crystal, case, method, remark, "E_sub (Ti replacing Si, solid Ti and Si as references) [eV]"
Ti substituting for one Si atom 5.1 Å below the Si-terminated (021) surface of TiSi2 in the C49 structure, lattice parameters a < c < b, r2SCAN+rVV10 on rescaled rev-vdW-DF2 geometries, the same calculation in rev-vdW-DF2 missed its lab check on pure metals; the real surface would probably be partly covered by its own adatoms, 1.27